PBE+D3(BJ) run on HfZrSnS6 (space group P3m1) finished: hole effective mass (harmonic mean over directions) = 0.708 m₀
GGA-PBE run on Y6TaNbO14 (space group C2/m), +1.5% biaxial (010) strain at constant perpendicular cell length finished: hole effective mass (harmonic mean over directions) = 1.719 m₀, E_strain = 6.714 meV atom⁻¹, direction-averaged in-plane stress σ_ip (positive for tension) = 5.522 GPa
PW91 run on PbZn2SeTe2 (space group Imm2) (remark: doubtful) finished: hole effective mass (harmonic mean over directions) = 0.370 m₀
GGA-PBEsol run on La2ZnO4 (space group Cmce) finished: hole effective mass (harmonic mean over directions) = 0.749 m₀